Simulation summary

atomic Cl on O-precovered Ir(111) (5.8 O/nm²) (slab cell with a surface area of 1.03 nm²) was studied in rev-vdW-DF2, where its q_Bader(ads) equals -0.34 e, its adsorption-induced work function shift Δφ equals 0.20 eV and its upper end of the adsorbate's harmonic vibrational spectrum equals 303 1/cm. Methoxo(methyl)bis(methylcyclopentadienyl)hafnium adsorbed on a full inhibitor layer of bis(dimethylamino)dimethylsilane (bound by SiMe2(NMe2)2 → SiC6H17N2* + ½ H2; 1.9 per nm²), less one molecule per cell, on bare Ru(0001) (1.57 nm² cell, gas at 10 Pa) was studied in transition-state theory on optB88-vdW//r2SCAN+rVV10 (remark: not checked against measurements; with estimated vibrations), where its log10 of the equilibrium fractional coverage by the intact molecule at 250 °C, ignoring reactions equals -3.4. Within PBEsol ΔSCF on r2SCAN+rVV10 geometries, a Si atom (in H7NSi3; bonded to 2 H and N, and to Si and Ni of the surface) of reacted trisilylamine (split into H7NSi3 (on Ni and Si), H (on Si) and H (on Ni)) on bare, unpassivated NiSi(010) (space group No. 62, Pnma setting, b shortest) (adsorption density 0.89 nm⁻²) (remark: its lab check passed, but had no case like this; the thin slab distorts; the surface is metastable, as it has a lower form; other products may be lower) is found to have an EB(Si 2p3/2) (EF = 0, calibrated to one experimental line) of 100.66 eV and a Si 2p3/2 chemical shift referenced to the substrate's own Si 2p3/2 line of 0.90 eV. Within r2SCAN meta-GGA, an O atom (bonded to 2 In and 1 Zn; to 3 In and 1 Zn without the defect; 3.67 Å from the defect) at interstitial H (charge -1; as a hydroxyl; nearest metals Zn at 2.5 Å, Zn at 2.6 Å, Ga at 2.7 Å, In at 2.8 Å and Ga at 3.0 Å) in amorphous In-Ga-Zn oxide (In:Ga:Zn = 2:1:1) (remark: such values missed their lab check; a learned potential made the glass; the structure isn't a minimum in HSE06; metals trap two of the electrons, and in HSE06 such forms are almost never as stable as charge +1; includes a lasting rearrangement of the glass) is found to have a ¹⁷O quadrupolar coupling constant C_Q of -2.45 MHz and a ηQ of 0.79. the reaction ScCp2Cl* + Al* → ScCp2* + AlCl* on Al/Sc-terminated Al3Sc(111) was studied in harmonic transition-state theory on r2SCAN+rVV10//rev-vdW-DF2 (remark: the same calculation in rev-vdW-DF2 missed its lab check on barriers), where its log10 of the forward rate constant in s⁻¹ at 200 °C, per site at unit coverages equals 7.5, its log10 of the forward rate constant in s⁻¹ at 300 °C, per site at unit coverages equals 8.4, its log10 of the forward rate constant in s⁻¹ at 400 °C, per site at unit coverages equals 9.1 and its log10 of the site-normalized backward rate constant in s⁻¹ at unit coverages, 300 °C equals 8.2. Within r2SCAN meta-GGA, diffusion of the Al vacancy in bulk RuAl (remark: this method missed its lab check; not relaxed in its magnetic state) is found to have a migration barrier Em of 2.61 eV. Within r2SCAN with HSE06 band edges + a hydrogenic model with r2SCAN's band mass, Zn in an interstitial position (Zn_i) in monoclinic WO3 in #14 (remark: a lower state may be missing; the host's gap is unsure) is found to have a (+2/+1) CTL above the VBM of 3.05 eV, a (+2/+1) CTL below the CBM of 0.05 eV, a (+1/0) CTL above the VBM of 3.09 eV and a (+1/0) CTL below the CBM of 0.01 eV. MoO2Br2 adsorbed on AlN(0001) with 0.75 ML NH2 + 0.25 ML NH3 on the surface Al atoms (1.00 nm² periodic slab, gas held at 10 Pa) was studied in transition-state theory on optB88-vdW//r2SCAN+rVV10 (remark: not checked against measurements; includes a surface proton's move; the polar slab has an unscreened field), where its log10 of the equilibrium fractional coverage by the intact molecule at 250 °C, ignoring reactions equals -9.3.